Computed values

We ran DFT (LDA) on the defect-pyrochlore polymorph of SrCeO3 (under stress-free conditions) (remark: not checked against measurements; the defect-pyrochlore cell is probably only metastable; the defect-pyrochlore cell is partly reconstructed; the defect-pyrochlore cell's phonons weren't tested) and found that its ΔE vs. perovskite is 302.7 meV per formula unit.
When ilmenite-type CdZrO3 (stress-free) is calculated with HSE06 on r²SCAN+rVV10 geometries (remark: not checked against measurements; the ilmenite-type cell's phonons weren't tested), the ΔE vs. perovskite is -24.3 meV per formula unit.
When ilmenite-type BaZrO3 (stress-free) is calculated with r²SCAN+rVV10 (remark: not checked against measurements; the ilmenite-type cell's phonons weren't tested), the ΔE vs. perovskite is 708.7 meV per formula unit.
When 4H hexagonal SrGeO3 (stress-free) is calculated with r²SCAN+rVV10 (remark: not checked against measurements; the 4H hexagonal cell's phonons weren't tested), the ΔE vs. perovskite is 105.2 meV per formula unit.
We ran r²SCAN+rVV10 on ilmenite PrScO3 (under stress-free conditions) (remark: not checked against measurements; the ilmenite-type cell's phonons weren't tested) and found that its ΔE vs. perovskite is 728.7 meV per formula unit.
We ran r²SCAN+rVV10 on 4H-PrAlO3 (under stress-free conditions) (remark: not checked against measurements; the 4H hexagonal cell's phonons weren't tested) and found that its ΔE vs. perovskite is 452.9 meV per formula unit.
When ilmenite GdAlO3 (under stress-free conditions) is calculated with HSE06 on r²SCAN+rVV10 geometries (remark: not checked against measurements; the ilmenite-type cell's phonons weren't tested), the ΔE vs. perovskite is 1022.8 meV per formula unit.
We ran r²SCAN+rVV10 on 4H-SrZrO3 (under stress-free conditions) (remark: not checked against measurements; the 4H hexagonal cell's phonons weren't tested) and found that its ΔE vs. perovskite is 706.4 meV per formula unit.
When ilmenite-type LaYO3 (stress-free) is calculated with r²SCAN+rVV10 (remark: not checked against measurements; the ilmenite-type cell's phonons weren't tested), the ΔE vs. perovskite is 250.0 meV per formula unit.
When 4H hexagonal LaLuO3 (stress-free) is calculated with HSE06 on r²SCAN+rVV10 geometries (remark: not checked against measurements; the 4H hexagonal cell is probably only metastable; the 4H hexagonal cell's phonons weren't tested), the ΔE vs. perovskite is 568.2 meV per formula unit.
We ran DFT-PBEsol on 4H-NdLuO3 (under stress-free conditions) (remark: not checked against measurements; the 4H hexagonal cell is probably only metastable; the 4H hexagonal cell is partly reconstructed; the 4H hexagonal cell's phonons weren't tested) and found that its ΔE vs. perovskite is 592.0 meV per formula unit.
We ran DFT-PBEsol on the defect-pyrochlore polymorph of SrHfO3 (under stress-free conditions) (remark: not checked against measurements; the defect-pyrochlore cell's phonons weren't tested) and found that its ΔE vs. perovskite is 1578.2 meV per formula unit.